1. Sr2ZnWO6 (P21/c): DFT-r2SCAN volumetric mass density 6.92 g/cm^3, decomposition energy (negative if stable) -12 meV/atom, atomization energy per atom 5.72 eV atom⁻¹
2. W2LuLiO8 (Cmm2, orthorhombic), spin polarization neglected: DFT-r2SCAN volumetric mass density 7.94 g/cm^3, atomization energy per atom 6.35 eV atom⁻¹
3. K3Sb2Te3 (R3, rhombohedral): r²SCAN+rVV10 volumetric mass density 3.69 g/cm^3, decomposition energy (negative if stable) 96 meV/atom, atomization energy per atom 2.70 eV atom⁻¹
4. Fe2Co2Sr5O11 (I4/mmm, tetragonal): r²SCAN+U volumetric mass density 5.26 g/cm^3
5. SrBe3O4 (P-62c), no spin: DFT-PBE volumetric mass density 3.57 g/cm^3, atomization energy per atom 5.91 eV atom⁻¹
6. PbHgCa (P6_3/mmc, hexagonal): DFT-r2SCAN volumetric mass density 8.70 g/cm^3, decomposition energy (negative if stable) 96 meV/atom, atomization energy per atom 2.22 eV atom⁻¹, density of states at the Fermi energy 0.31 per eV per atom
7. PdRhCaP2 (I-4m2, tetragonal): DFT-r2SCAN volumetric mass density 6.45 g/cm^3, decomposition energy (negative if stable) 60 meV/atom, atomization energy per atom 4.64 eV atom⁻¹, density of states at the Fermi energy 0.47 per eV per atom
8. CuGaTe2 (Pna21): r²SCAN+rVV10 volumetric mass density 6.00 g/cm^3, decomposition energy (negative if stable) 10 meV/atom, atomization energy per atom 3.35 eV atom⁻¹ [observed: CuGaTe2 (I-42d): cohesive energy = 3.239 eV per atom (heat of atomization); CuGaTe2 (chalcopyrite, I-42d): density = 5.99 g/cm³]
9. CdLiI3 (R3m, rhombohedral), spin polarization neglected: r²SCAN+rVV10 volumetric mass density 4.85 g/cm^3, atomization energy per atom 2.39 eV atom⁻¹
10. Mn2N (P4/mmm): DFT-r2SCAN volumetric mass density 6.07 g/cm^3, decomposition energy (negative if stable) 8 meV/atom, atomization energy per atom 4.23 eV atom⁻¹, density of states at the Fermi energy 0.41 per eV per atom [observed: Mn2N (phase not stated): density = 6.572 g/cm³ (X-ray density)]
11. Rb3Au8Sn6 (C2/m): DFT-r2SCAN volumetric mass density 8.91 g/cm^3, atomization energy per atom 3.14 eV atom⁻¹, density of states at the Fermi energy 0.33 per eV per atom
12. V2BiYO8 (I-4m2, tetragonal): DFT-r2SCAN volumetric mass density 5.29 g/cm^3, decomposition energy (negative if stable) 5 meV/atom, atomization energy per atom 5.91 eV atom⁻¹
13. Pt2Ba2Ge (C2/c, monoclinic), spin polarization neglected: DFT-PBE volumetric mass density 9.35 g/cm^3, atomization energy per atom 4.47 eV atom⁻¹, density of states at the Fermi energy 0.53 per eV per atom
14. Na3NbO4 (P2/c), no spin: DFT-r2SCAN volumetric mass density 3.90 g/cm^3, atomization energy per atom 5.06 eV atom⁻¹ [observed: Na3NbO4 (monoclinic, C2/m): density = 3.84 g/cm³]
15. PdCsF3 (P6_3/mmc, hexagonal): DFT-r2SCAN volumetric mass density 5.06 g/cm^3, atomization energy per atom 3.54 eV atom⁻¹
16. double perovskite InNaCs2F6: DFT-PBEsol volumetric mass density 4.91 g/cm^3 [observed: density = 4.87 g/cm³ (K2NaCrF6 type, X-ray density)]
17. W3Li2O10 (C2, monoclinic): DFT-PBE volumetric mass density 2.56 g/cm^3, decomposition energy (negative if stable) 95 meV/atom, atomization energy per atom 6.10 eV atom⁻¹
18. CoLa2RaO5 (Immm, orthorhombic): r²SCAN+U volumetric mass density 7.45 g/cm^3, decomposition energy (negative if stable) -27 meV/atom
19. AlPdGd (P-62m, hexagonal): DFT-r2SCAN volumetric mass density 7.97 g/cm^3, decomposition energy (negative if stable) 8 meV/atom, atomization energy per atom 4.76 eV atom⁻¹, density of states at the Fermi energy 0.54 per eV per atom
20. MnNa4O2Te2 (P4_2/mmc, tetragonal): DFT-r2SCAN volumetric mass density 2.96 g/cm^3, decomposition energy (negative if stable) 366 meV/atom, atomization energy per atom 3.10 eV atom⁻¹
21. Pd2CuZn (I4/mmm): r²SCAN+rVV10 volumetric mass density 10.65 g/cm^3, atomization energy per atom 4.10 eV atom⁻¹, density of states at the Fermi energy 0.191 per eV per atom
22. NiCoTa4 (I422, tetragonal): DFT-r2SCAN volumetric mass density 15.15 g/cm^3, decomposition energy (negative if stable) -3 meV/atom, atomization energy per atom 7.09 eV atom⁻¹, density of states at the Fermi energy 0.96 per eV per atom
23. AlKO2 (Pna2_1, orthorhombic): DFT-PBE volumetric mass density 2.70 g/cm^3, decomposition energy (negative if stable) -140 meV/atom, atomization energy per atom 5.18 eV atom⁻¹
24. BaGeN2 (I-42d, tetragonal): DFT-r2SCAN volumetric mass density 6.26 g/cm^3, decomposition energy (negative if stable) 60 meV/atom, atomization energy per atom 4.50 eV atom⁻¹